First-principles data

* the gas-phase reaction Te(SMe)2 → Te(SMe) + SMe: ωB97M(2)//PBE0-D3(BJ) (remark: not checked against measurements) ΔH_diss(298 K) of the bond 210.4 kJ mol⁻¹